Calculated properties

According to transition-state theory on RPBE//r²SCAN+rVV10, the etch step F2(g) → F (on a further Si) + F (on its neighbour Si and a further Ge), with the surface's Si-Ge parted (the first reaction of F2 near the Si-Ge dimer bond of (*Ge)(*GeF)(*Si)SiF) on Si0.5Ge0.5(100)-(2×1), with one F on each dimer atom (at a site where one Si atom starts bonded to F at 1.59, Si at 2.36, Ge at 2.39, Ge at 2.47 Å, 1.22 nm² cell) (remark: r2SCAN+rVV10 missed its lab check on barriers; another bond may react more easily; one random arrangement of the alloy) has a base-10 logarithm of the forward rate per unoccupied site in s⁻¹, from the gas at 1 Torr, 25 °C of -3.8, a base-10 logarithm of the forward rate per unoccupied site in s⁻¹, from the gas at 1 Torr, 250 °C of -1.0 and a base-10 logarithm of the forward rate per unoccupied site in s⁻¹, from the gas at 1 Torr, 600 °C of 0.7.
At the transition-state theory on ωB97M-V//r²SCAN+rVV10 with a CCSD(T) cluster correction level, the reaction O-SiMe2(NMe2)* + H → O-SiMe(NMe2)* + CH4 (ligand's removal by a hydrogen atom; following O-H* + SiMe2(NMe2)2 → O-SiMe2(NMe2)* + HNMe2; the grafted Si is bonded to one O of the surface) on hydroxylated α-cristobalite SiO2(101) with 4.9 single silanols per nm² (1.63 nm² cell) (remark: not checked against measurements) shows a log10 of the rate in s⁻¹ per unoccupied site for gas-phase reactant at 1 Torr crossing the barrier at 100 °C of -14.4, a log10 of the rate in s⁻¹ per unoccupied site for gas-phase reactant at 1 Torr crossing the barrier at 200 °C of -10.3, a log10 of the rate in s⁻¹ per unoccupied site for gas-phase reactant at 1 Torr crossing the barrier at 300 °C of -7.5 and a log10 of the rate in s⁻¹ per unoccupied site for gas-phase reactant at 1 Torr crossing the barrier at 400 °C of -5.6.
According to transition-state theory on HSE06-D3(BJ)//r²SCAN+rVV10, the reaction SiH2Cl2(g) → SiHCl2* + H* (dissociative adsorption) at facing atoms of two dimer rows (bare Si and bare Si) on clean Si(001)-2×1 (2.36 nm² cell) (remark: r2SCAN+rVV10 missed its lab check on barriers; a state with two lone dangling bonds may have a lower, spin-polarized form) has a log10 of the rate in s⁻¹ per unoccupied site for gas-phase reactant at 1 Torr crossing the barrier at 600 °C of 4.0, a log10 of the rate in s⁻¹ per unoccupied site for gas-phase reactant at 1 Torr crossing the barrier at 800 °C of 3.5, a log10 of the rate in s⁻¹ per unoccupied site for gas-phase reactant at 1 Torr crossing the barrier at 1000 °C of 3.2, a log10[k(400 °C)/s⁻¹], starting from the adsorbed state of 11.7, a log10[k(600 °C)/s⁻¹], starting from the adsorbed state of 11.8 and a log10[k(800 °C)/s⁻¹], starting from the adsorbed state of 11.8.
According to transition-state theory on HSE06-D3(BJ)//r²SCAN+rVV10, the reaction PH3(g) → PH2* + H* (dissociative adsorption) at the two atoms of one dimer (bare Ge and bare Ge) on H-terminated Ge(001)-(2×1) except at the reaction site (2.56 nm² cell) (remark: r2SCAN+rVV10 missed its lab check on barriers) has a log10 of the rate in s⁻¹ per unoccupied site for gas-phase reactant at 1 Torr crossing the barrier at 300 °C of 3.9, a log10 of the rate in s⁻¹ per unoccupied site for gas-phase reactant at 1 Torr crossing the barrier at 400 °C of 3.7, a log10 of the rate in s⁻¹ per unoccupied site for gas-phase reactant at 1 Torr crossing the barrier at 500 °C of 3.5, a log10[k(300 °C)/s⁻¹], starting from the adsorbed state of 5.4, a log10[k(400 °C)/s⁻¹], starting from the adsorbed state of 6.4 and a log10[k(500 °C)/s⁻¹], starting from the adsorbed state of 7.1.
According to transition-state theory on HSE06-D3(BJ)//r²SCAN+rVV10, the etch step (*N)3SiF + H2O(g) → (*N)2SiF(OH) + *NH (H2O breaking the Si-N back bond) on amorphous Si3N4 with 4.3 NH2 and 4.3 NH per nm² (at a site where one Si atom starts bonded to F at 1.59, N at 1.73, N at 1.76, N at 1.78 Å, 1.16 nm² cell) (remark: r2SCAN+rVV10 missed its lab check on barriers; its edge-sharing tetrahedra may be unusually reactive; one patch of a glass that a learned potential made; one site of one small amorphous model; the surface is metastable, as it has a lower form) has a base-10 logarithm of the forward rate per unoccupied site in s⁻¹, from the gas at 1 Torr, 25 °C of -5.5, a base-10 logarithm of the forward rate per unoccupied site in s⁻¹, from the gas at 1 Torr, 250 °C of -2.6, a base-10 logarithm of the forward rate per unoccupied site in s⁻¹, from the gas at 1 Torr, 600 °C of -0.9, a log10 of the kinetic constant in s⁻¹ for the adsorbed molecule passing over the barrier at 25 °C of -5.0, a log10 of the kinetic constant in s⁻¹ for the adsorbed molecule passing over the barrier at 250 °C of 2.1 and a log10 of the kinetic constant in s⁻¹ for the adsorbed molecule passing over the barrier at 600 °C of 5.7.